DFT results

Sc3Ir2Ag3 [P-62m] by LDA -> near-Fermi-level density of states (DOS, window half-width ≈ 0.2 eV) 0.466 states/eV per atom
MoCaF6 [Fm-3m] by OFR2 -> near-Fermi-level density of states (DOS, window half-width ≈ 0.2 eV) 0.925 states/eV per atom, spin polarisation of the electronic states near the Fermi level 100 %, largest single-site spin moment (m_max) 1.704 μ_B